Calculated properties

At the r2SCAN+rVV10 level, the reaction Ru(PhEt)(Et-chd·H)* + H2 → Ru(Et-chd·H)(H2)* + PhEt (with further changes of bonds) on methylated amorphous SiO2 (a model of SiOCH), with 2.8 Si-CH3 and 1.4 OH per nm², carrying the product of O-H* + Ru(PhEt)(Et-chd) → O-Ru(PhEt)(Et-chd·H)* (1.45 nm² cell) (remark: not checked against measurements; a lower path may exist; a structure isn't fully relaxed; an unconfirmed saddle; one patch of a glass that a learned potential made; the saddle may be that of another motion; the slab may have a lower form) shows an energy barrier with respect to the adsorbed state of 1.20 eV and an ETS relative to the separated reactants of 1.15 eV.

According to r2SCAN ΔSCF on r2SCAN+rVV10 geometries, an F atom (bonded to B) of intact adsorbed BF3 on monoclinic HfO2(-111) hydroxylated to 2.3 bridged and 2.3 terminal OH groups/nm² (coverage 0.76 per nm²) (remark: not checked against measurements) has a F 1s XPS chemical shift referenced to the F atom bonded to B in the free BF3 molecule of -3.35 eV, an initial-state component of the F 1s binding energy shift with respect to F bound to B in gaseous BF3 of -1.73 eV and a final-state relaxation contribution to the F 1s chemical shift from fluorine bonded to boron in the free BF3 molecule of -1.62 eV.

According to HSE06 on HSE06+D3(BJ) geometries, a W atom (bonded to 6 Se at 2.52 Å; 3.2 Å into the monolayer WSe2 from the interface) in a stack of h-BN on monolayer WSe2 (remark: one small model of the interface) has a q_W (IAO, ground state) of 0.32 e.

According to LAK + Landauer transport, interstitial O at the asymmetric 70° grain boundary (10 -6 -4 1)/(8 -6 -2 -9) in hcp Ru (site ranked 85 of 137 from the most stable by a learned potential, 0.99 solute atoms per nm²) (remark: the same calculation in r2SCAN missed its lab check on pure metals' clean boundaries) has a ΔRA relative to the clean boundary of 0.043 fΩ m², a RA product of 0.808 fΩ m², an average probability that an electron coming from the (10 -6 -4 1) grain is reflected of 53.3 %, an average probability that an electron coming from the (8 -6 -2 -9) grain is reflected of 58.9 % and an area-normalized Landauer conductance of 0.6940 ×10¹⁵ S/m².